DFT results

AuPtW [P4/nmm, No. 129], (110) slab, 9.8-Å-thick slab
functional: DFT-PBEsol
D(E) averaged from about 0.2 eV below to about 0.2 eV above E_F: 0.652 states/eV per atom

RuTiSi [Pnma, No. 62], (100) slab, 9.0-Å-thick slab
functional: DFT-PBEsol
D(E) averaged from about 0.2 eV below to about 0.2 eV above E_F: 0.806 states/eV per atom

SnAu8 [I4/mmm, No. 139], (001) slab, 6.1-Å-thick slab
functional: DFT (LDA)
D(E) averaged from about 0.2 eV below to about 0.2 eV above E_F: 0.185 states/eV per atom

PdCuIn4 [I422], (100) surface, 13.2 Å film
functional: r2SCAN+SOC
D(E) averaged from about 0.2 eV below to about 0.2 eV above E_F: 0.421 states/eV per atom

Ni5ZrSc4 [P4/mmm, No. 123], (101) slab, 12.2-Å-thick slab
functional: DFT-PBEsol
D(E) averaged from about 0.2 eV below to about 0.2 eV above E_F: 0.797 states/eV per atom

Zr4CN3 [P-3m1, No. 164], (11-20) slab, 6.4-Å-thick slab
functional: DFT-HSE06
D(E) averaged from about 0.2 eV below to about 0.2 eV above E_F: 0.460 states/eV per atom

SnGa2Au2 [P6_3/mmc, No. 194], (0001) slab, 19.1-Å-thick slab
functional: rev-vdW-DF2
remark: doubtful
D(E) averaged from about 0.2 eV below to about 0.2 eV above E_F: 0.367 states/eV per atom

LaBi2Sb2 [Cmcm], (010) surface, 13.7 Å film
functional: DFT-r2SCAN
D(E) averaged from about 0.2 eV below to about 0.2 eV above E_F: 0.680 states/eV per atom

SrCoNi2 [R-3m], (11-20) surface, 8.0 Å film
functional: DFT-PBEsol
D(E) averaged from about 0.2 eV below to about 0.2 eV above E_F: 1.212 states/eV per atom
spin polarisation of the electronic states near the Fermi level: -59.17 %
largest local magnetic moment (spin contribution): 1.715 μB

dizirconium silicide (Zr2Si) [I4/mmm, No. 139], (001) slab, 7.6-Å-thick slab
functional: rVV10
D(E) averaged from about 0.2 eV below to about 0.2 eV above E_F: 1.204 states/eV per atom

Pt5Mo, film with its surfaces parallel to the (010) planes, thickness of about 12 Å, with substitution of the outermost Pt by Ir
functional: v2-sregTM
D(E) averaged from about 0.2 eV below to about 0.2 eV above E_F: 1.041 states/eV per atom

Ta2HfSe6 [C2/m, No. 12], 2D sheet, 1L
functional: optB88-vdW
D(E) averaged from about 0.2 eV below to about 0.2 eV above E_F: 0.528 states/eV per atom

PtLaMg2 [Cmcm, No. 63], (010) slab, 10.3-Å-thick slab
functional: rev-vdW-DF2
D(E) averaged from about 0.2 eV below to about 0.2 eV above E_F: 0.620 states/eV per atom

Sc2Y3, film with its surfaces parallel to the (001) planes, film thickness ca. 8 Å, Miller–Bravais indices {11-21} in the underlying hexagonal lattice
functional: DFT-HSE06
D(E) averaged from about 0.2 eV below to about 0.2 eV above E_F: 1.321 states/eV per atom

Al6Ta, film with its surfaces parallel to the (101) planes, ≈8-Å-thick layer, film plane {771} in the underlying cubic frame
functional: DFT-r2SCAN
D(E) averaged from about 0.2 eV below to about 0.2 eV above E_F: 0.543 states/eV per atom

Al3Rh2Fe [P4/mmm, No. 123], (101) slab, 8.3-Å-thick slab
functional: v2-sregTM
D(E) averaged from about 0.2 eV below to about 0.2 eV above E_F: 0.405 states/eV per atom
spin polarisation of the electronic states near the Fermi level: -26.15 %
largest local magnetic moment (spin contribution): 1.819 μB

In3NiRh2 [P-3m1, No. 164], (10-10) slab, 7.8-Å-thick slab
functional: DFT-HSE06
D(E) averaged from about 0.2 eV below to about 0.2 eV above E_F: 0.325 states/eV per atom

ScYGe2 [Pmc2_1, No. 26], (010) slab, 11.1-Å-thick slab
functional: DFT-r2SCAN
D(E) averaged from about 0.2 eV below to about 0.2 eV above E_F: 0.647 states/eV per atom

Au2NiMo [P4mm, No. 99]
functional: r2SCAN+rVV10
D(E) averaged from about 0.2 eV below to about 0.2 eV above E_F: 0.668 states/eV per atom
average Fermi velocity: 4.055 10⁵ m/s

Ir2BaAs2 [I4/mmm, No. 139], (100) slab, 8.1-Å-thick slab
functional: HISS+SOC
D(E) averaged from about 0.2 eV below to about 0.2 eV above E_F: 0.177 states/eV per atom

CuPtSc [I4mm, No. 107], (100) slab, 5.0-Å-thick slab
functional: DFT-r2SCAN
remark: doubtful
D(E) averaged from about 0.2 eV below to about 0.2 eV above E_F: 0.764 states/eV per atom

HfAuIn [P-6m2], (11-20) surface, 9.3 Å film
functional: DFT-r2SCAN
remark: doubtful
D(E) averaged from about 0.2 eV below to about 0.2 eV above E_F: 0.622 states/eV per atom

tetragonal CeC2 [I4/mmm], (110) surface, 7.9 Å film
functional: DFT-r2SCAN
remark: doubtful: the average over energy may be far from the value at the Fermi level itself, and can even change the other way
D(E) averaged from about 0.2 eV below to about 0.2 eV above E_F: 1.805 states/eV per atom

NbTa2SiC4 [P3m1, No. 156], (11-20) slab, 8.2-Å-thick slab
functional: DFT-HSE06
D(E) averaged from about 0.2 eV below to about 0.2 eV above E_F: 0.255 states/eV per atom

dihafnium nitride (Hf2N) [Pnnm, No. 58], (001) slab, 6.4-Å-thick slab
functional: optB88-vdW
D(E) averaged from about 0.2 eV below to about 0.2 eV above E_F: 0.858 states/eV per atom

Sn3PdPt2La2Ca [Amm2, No. 38], (010) slab, 13.1-Å-thick slab
functional: vdW-DF2
D(E) averaged from about 0.2 eV below to about 0.2 eV above E_F: 0.535 states/eV per atom

MnScGe [P4/nmm, No. 129], (001) slab, 13.4-Å-thick slab
functional: DFT-PBEsol
D(E) averaged from about 0.2 eV below to about 0.2 eV above E_F: 0.543 states/eV per atom
spin polarisation of the electronic states near the Fermi level: -33.68 %
largest local magnetic moment (spin contribution): 2.070 μB

aluminium diboride (AlB2) [P6/mmm, No. 191]
functional: vdW-DF3-opt2
D(E) averaged from about 0.2 eV below to about 0.2 eV above E_F: 0.127 states/eV per atom

Sc4CoCu3 [P4/mmm]
functional: DFT-PBEsol
D(E) averaged from about 0.2 eV below to about 0.2 eV above E_F: 0.744 states/eV per atom
spin polarisation of the electronic states near the Fermi level: -0.41 %
Voigt–Reuss–Hill shear modulus: 44.67 GPa
E_VRH: 117.2 GPa
C11: 155.0 GPa
C12: 75.94 GPa

PtNi3 [R-3m], (10-10) surface, 4.5 Å film
functional: r2SCAN+rVV10
D(E) averaged from about 0.2 eV below to about 0.2 eV above E_F: 0.869 states/eV per atom
spin polarisation of the electronic states near the Fermi level: -60.70 %
largest local magnetic moment (spin contribution): 1.123 μB

SnZr2La [Cmcm, No. 63], (001) slab, 8.8-Å-thick slab
functional: DFT-HSE06
D(E) averaged from about 0.2 eV below to about 0.2 eV above E_F: 1.029 states/eV per atom

Al5Ni2Pt2Rh [P4/mmm, No. 123], (110) slab, 6.2-Å-thick slab
functional: DFT-r2SCAN
D(E) averaged from about 0.2 eV below to about 0.2 eV above E_F: 0.428 states/eV per atom